Within LAK on r2SCAN geometries, an O atom (bonded to 3 In; 3.29 Å from the defect) at an O vacancy (charge +2; the missing O was bonded to 3 In; nearest metals In at 2.2 Å, In at 2.4 Å, In at 2.7 Å, Zn at 2.9 Å and In at 3.4 Å) in amorphous In-Zn oxide (In:Zn = 5:1) (remark: such values missed their lab check; a learned potential made the glass) is found to have a NQCC C_Q for ¹⁷O of 4.13 MHz.

An O atom (bonded to 3 Ga; 3.98 Å from the defect) at interstitial H (charge -1; as a hydroxyl; nearest metals Ga at 2.5 Å, Ga at 2.5 Å, Ga at 2.5 Å, Ga at 2.6 Å and In at 2.8 Å) in amorphous In-Ga mixed oxide with a molar In-to-Ga ratio of 1:2 was studied in DFT (r2SCAN) (remark: such values missed their lab check; a learned potential made the glass; metals trap two of the electrons, and in HSE06 such forms are almost never as stable as charge +1; includes a lasting rearrangement of the glass), where its NQCC C_Q for ¹⁷O equals 4.81 MHz and its asymmetry parameter of the nuclear quadrupole interaction equals 0.64.

Within HSE06 on r2SCAN geometries, an O atom (bonded to 4 Zn; 3.41 Å from the defect) at an O vacancy (charge 0; the missing O was bonded to 2 In and 2 Zn; nearest metals Zn at 1.7 Å, In at 2.1 Å, In at 2.1 Å, Zn at 2.7 Å and Zn at 3.3 Å) in amorphous In-Zn mixed oxide with a molar In-to-Zn ratio of 1:2 (remark: such values missed their lab check; a learned potential made the glass; it may ionize in a larger cell; the sign means little, as η is near 1) is found to have a NQCC C_Q for ¹⁷O of -3.29 MHz.

An O atom (bonded to 2 Ga and 1 Zn; 3.97 Å from the defect) at an O vacancy (charge +2; the missing O was bonded to 3 Ga; nearest metals Ga at 1.8 Å, Ga at 1.8 Å, Ga at 2.3 Å, Zn at 3.3 Å and Zn at 3.4 Å) in amorphous Ga-Zn mixed oxide with a molar Ga-to-Zn ratio of 1:1 was studied in DFT (r2SCAN) (remark: such values missed their lab check; a learned potential made the glass; includes a lasting rearrangement of the glass), where its NQCC C_Q for ¹⁷O equals 4.50 MHz and its asymmetry parameter of the nuclear quadrupole interaction equals 0.59.

Within HSE06 on r2SCAN geometries, an O atom (bonded to 3 In and 1 Ga; 3.24 Å from the defect) at an O vacancy (charge +2; the missing O was bonded to 2 In and 1 Ga; nearest metals Ga at 2.0 Å, In at 2.3 Å, In at 2.5 Å, Ga at 2.7 Å and In at 3.0 Å) in amorphous In-Ga mixed oxide with a molar In-to-Ga ratio of 2:1 (remark: such values missed their lab check; a learned potential made the glass) is found to have a NQCC C_Q for ¹⁷O of 1.74 MHz.

Within DFT (r2SCAN), an O atom (bonded to 3 Ga; 2.75 Å from the defect) at interstitial H (charge -1; as H on metal; nearest metals Ga at 1.5 Å, Ga at 2.5 Å, Ga at 2.8 Å, Ga at 3.0 Å and Ga at 3.1 Å) in amorphous Ga-Zn oxide (Ga:Zn = 2:1) (remark: such values missed their lab check; a learned potential made the glass; usually not the lowest form at this charge) is found to have a NQCC C_Q for ¹⁷O of 4.83 MHz and an asymmetry parameter of the nuclear quadrupole interaction of 0.11.

An O atom (bonded to 1 In and 2 Zn; to 1 In and 3 Zn without the defect; 3.26 Å from the defect) at interstitial H (charge -1; as a hydroxyl; nearest metals Zn at 2.3 Å, Zn at 2.4 Å, Zn at 2.5 Å, Zn at 2.5 Å and Zn at 2.5 Å) in amorphous In-Zn mixed oxide with a molar In-to-Zn ratio of 1:3 was studied in LAK on r2SCAN geometries (remark: such values missed their lab check; a learned potential made the glass; it may ionize in a larger cell; metals trap two of the electrons, and in HSE06 such forms are almost never as stable as charge +1), where its NQCC C_Q for ¹⁷O equals 4.22 MHz.

An O atom (bonded to 4 In; 3.26 Å from the defect) at an O vacancy holding two H (charge 0; as two H on metals; the missing O was bonded to 4 In; nearest metals In at 2.1 Å, In at 2.2 Å, In at 2.4 Å, In at 2.6 Å and In at 3.8 Å) in amorphous phase of In-Ga-Zn-O with 3:1:1 cation stoichiometry was studied in DFT (r2SCAN) (remark: such values missed their lab check; a learned potential made the glass; the structure isn't a minimum in HSE06), where its NQCC C_Q for ¹⁷O equals -1.94 MHz and its asymmetry parameter of the nuclear quadrupole interaction equals 0.88.

An O atom (bonded to 2 Ga and 1 Zn; 3.50 Å from the defect) at an O vacancy holding two H (charge +2; as one H on metal and a hydroxyl; the missing O was bonded to 3 Ga; nearest metals Ga at 1.6 Å, Ga at 2.6 Å, Ga at 3.0 Å, Ga at 3.3 Å and Ga at 3.3 Å) in amorphous Ga-Zn mixed oxide with a molar Ga-to-Zn ratio of 5:1 was studied in LAK on r2SCAN geometries (remark: such values missed their lab check; a learned potential made the glass), where its NQCC C_Q for ¹⁷O equals 3.86 MHz.

Within LAK on r2SCAN geometries, an O atom (bonded to 2 In and 1 Ga; 3.14 Å from the defect) at interstitial H (charge -1; as a hydroxyl; nearest metals Ga at 2.6 Å, Ga at 2.6 Å, Ga at 2.8 Å, Ga at 2.8 Å and In at 3.0 Å) in amorphous In-Ga mixed oxide with a molar In-to-Ga ratio of 1:5 (remark: such values missed their lab check; a learned potential made the glass; the structure isn't a minimum in HSE06; metals trap two of the electrons, and in HSE06 such forms are almost never as stable as charge +1; includes a lasting rearrangement of the glass) is found to have a NQCC C_Q for ¹⁷O of 5.18 MHz.

An O atom (of a hydroxyl; neighbours Zn at 1.99 Å (which has 4 O), In at 2.30 Å (6 O), In at 2.46 Å (6 O); H at 0.983 Å; 0.98 Å from the defect) at interstitial H (charge +1; as a hydroxyl; nearest metals Zn at 2.4 Å, Zn at 2.6 Å, In at 2.7 Å, In at 2.9 Å and In at 2.9 Å) in amorphous In-Zn mixed oxide with a molar In-to-Zn ratio of 2:1 was studied in HSE06 on r2SCAN geometries (remark: such values missed their lab check; a learned potential made the glass), where its NQCC C_Q for ¹⁷O equals -5.26 MHz and its asymmetry parameter of the nuclear quadrupole interaction equals 0.45.

An O atom (bonded to 1 In and 2 Ga at 1.83 to 2.18 Å) (the higher in coupling of 2 such) in amorphous phase of In-Ga-Zn-O with 2:3:1 cation stoichiometry (defect-free, melt-quenched sample 7) was studied in r2SCAN with semicore states (remark: such values missed their lab check; a learned potential made the glass), where its NQCC C_Q for ¹⁷O equals 3.96 MHz.

Within LAK on r2SCAN geometries, an O atom (bonded to 1 Ga and 2 Zn; 3.93 Å from the defect) at interstitial H (charge +1; as a hydroxyl; nearest metals Ga at 2.4 Å, Zn at 2.5 Å, Ga at 2.7 Å, Zn at 2.8 Å and In at 2.9 Å) in amorphous phase of In-Ga-Zn-O with 1:1:2 cation stoichiometry (remark: such values missed their lab check; a learned potential made the glass) is found to have a NQCC C_Q for ¹⁷O of 4.97 MHz.

An O atom (bonded to 1 In, 1 Ga and 1 Zn; to 2 In, 1 Ga and 1 Zn without the defect; 2.39 Å from the defect) at an O vacancy holding two H (charge 0; as two H on metals; the missing O was bonded to 4 In; nearest metals In at 2.2 Å, In at 2.3 Å, In at 2.4 Å, In at 2.8 Å and Zn at 3.0 Å) in amorphous phase of In-Ga-Zn-O with 2:1:3 cation stoichiometry was studied in LAK on r2SCAN geometries (remark: such values missed their lab check; a learned potential made the glass), where its NQCC C_Q for ¹⁷O equals 4.83 MHz.

An O atom (bonded to 2 In and 2 Zn; 3.69 Å from the defect) at an O vacancy with one H 3.6 Å away (charge -1; as H on metal; the missing O was bonded to 1 In and 3 Zn; the metals nearest to the vacant site are In at 2.0 Å, Zn at 2.1 Å, In at 2.4 Å, In at 2.6 Å and Zn at 3.1 Å) in amorphous In-Zn mixed oxide with a molar In-to-Zn ratio of 1:1 was studied in HSE06 on r2SCAN geometries (remark: such values missed their lab check; a learned potential made the glass; it may ionize in a larger cell; metals trap two of the electrons, and in HSE06 such forms are almost never as stable as charge +1), where its NQCC C_Q for ¹⁷O equals 1.66 MHz.

An O atom (bonded to 2 In, 1 Ga and 1 Zn; 3.32 Å from the defect) at an O vacancy holding one H (charge -1; as H on metal; the missing O was bonded to 2 In and 2 Ga; nearest metals Ga at 1.6 Å, In at 2.1 Å, Ga at 2.2 Å, In at 2.8 Å and Zn at 3.4 Å) in amorphous phase of In-Ga-Zn-O with 3:2:1 cation stoichiometry was studied in DFT (r2SCAN) (remark: such values missed their lab check; a learned potential made the glass; it may ionize in a larger cell; metals trap two of the electrons, and in HSE06 such forms are almost never as stable as charge +1), where its NQCC C_Q for ¹⁷O equals -2.57 MHz and its asymmetry parameter of the nuclear quadrupole interaction equals 0.89.

An O atom (bonded to 3 In at 2.09 to 2.21 Å) (the lower in coupling of 2 such) in amorphous phase of In-Ga-Zn-O with 10:1:1 cation stoichiometry (defect-free, melt-quenched sample 5) was studied in r2SCAN with semicore states (remark: such values missed their lab check; a learned potential made the glass), where its NQCC C_Q for ¹⁷O equals 3.21 MHz.

Within HSE06 on r2SCAN geometries, an O atom (bonded to 2 In and 2 Zn; 3.28 Å from the defect) at an O vacancy holding one H (charge -1; as H on metal; the missing O was bonded to 1 In and 2 Zn; nearest metals Zn at 1.8 Å, In at 1.9 Å, Zn at 1.9 Å, In at 3.1 Å and Ga at 3.5 Å) in amorphous phase of In-Ga-Zn-O with 3:1:2 cation stoichiometry (remark: such values missed their lab check; a learned potential made the glass; it may ionize in a larger cell; metals trap two of the electrons, and in HSE06 such forms are almost never as stable as charge +1) is found to have a NQCC C_Q for ¹⁷O of -2.40 MHz.

An O atom (bonded to 2 In and 1 Ga; 2.82 Å from the defect) at interstitial H (charge -1; as H on metal; nearest metals Ga at 1.6 Å, In at 2.3 Å, In at 3.0 Å, Ga at 3.4 Å and In at 3.5 Å) in amorphous In-Ga mixed oxide with a molar In-to-Ga ratio of 3:1 was studied in HSE06 on r2SCAN geometries (remark: such values missed their lab check; a learned potential made the glass; usually not the lowest form at this charge; includes a lasting rearrangement of the glass), where its NQCC C_Q for ¹⁷O equals 5.43 MHz.

Within LAK on r2SCAN geometries, an O atom (bonded to 1 In and 3 Ga; 2.83 Å from the defect) at an O vacancy holding two H (charge 0; as two H on metals; the missing O was bonded to 3 Ga and 1 Zn; nearest metals Ga at 1.7 Å, Ga at 2.0 Å, Ga at 2.4 Å, Zn at 2.7 Å and Ga at 3.5 Å) in amorphous phase of In-Ga-Zn-O with 1:4:1 cation stoichiometry (remark: such values missed their lab check; a learned potential made the glass) is found to have a NQCC C_Q for ¹⁷O of 1.81 MHz.

Within HSE06 on r2SCAN geometries, an O atom (bonded to 3 Ga; 3.81 Å from the defect) at an O vacancy (charge +2; the missing O was bonded to 1 In and 2 Ga; nearest metals In at 2.2 Å, Ga at 2.4 Å, Ga at 2.8 Å, In at 2.9 Å and In at 3.4 Å) in amorphous In-Ga mixed oxide with a molar In-to-Ga ratio of 1:1 (remark: such values missed their lab check; a learned potential made the glass; includes a lasting rearrangement of the glass) is found to have a NQCC C_Q for ¹⁷O of 5.14 MHz.

An O atom (bonded to 1 In and 3 Ga; to 1 In and 2 Ga without the defect; 3.62 Å from the defect) at interstitial H (charge -1; as a hydroxyl; nearest metals Zn at 2.5 Å, In at 2.6 Å, In at 2.7 Å, In at 2.7 Å and In at 2.7 Å) in a-InGaZnO4 cooled at a rate of 3 × 10¹² K/s was studied in DFT (r2SCAN) (remark: such values missed their lab check; a learned potential made the glass; metals trap two of the electrons, and in HSE06 such forms are almost never as stable as charge +1; includes a lasting rearrangement of the glass), where its NQCC C_Q for ¹⁷O equals 2.24 MHz and its asymmetry parameter of the nuclear quadrupole interaction equals 0.50.

An O atom (bonded to 2 In and 2 Zn; 3.74 Å from the defect) at interstitial H (charge -1; as H on metal; nearest metals Zn at 1.7 Å, In at 1.9 Å, Zn at 2.7 Å, Zn at 2.8 Å and Zn at 3.0 Å) in amorphous In-Zn mixed oxide with a molar In-to-Zn ratio of 1:5 was studied in HSE06 on r2SCAN geometries (remark: such values missed their lab check; a learned potential made the glass; usually not the lowest form at this charge; includes a lasting rearrangement of the glass), where its NQCC C_Q for ¹⁷O equals -3.00 MHz.

Within r2SCAN with semicore states, an O atom (bonded to 1 Ga and 3 Zn at 1.92 to 2.13 Å) in amorphous Ga-Zn mixed oxide with a molar Ga-to-Zn ratio of 1:2 (defect-free, melt-quenched sample 5) (remark: such values missed their lab check; a learned potential made the glass) is found to have a NQCC C_Q for ¹⁷O of 3.02 MHz.